Task: estimate the PBEsol result for the solute Ag on the (111) surface of Ir [Fm-3m] (unreconstructed, with the B step (close-packed, with a triangular microfacet), on the vicinal (332) surface with terraces 12.5 Å wide, one Ag per 8.1 Å of step, with Ag in place of a step-edge Ir atom).
Answer: Δz above the unrelaxed step-edge atoms 0.14 Å, lateral position relative to the bulk-terminated step edge (lower-terrace side positive) 0.02 Å and d_min(Ag-Ir) 2.80 Å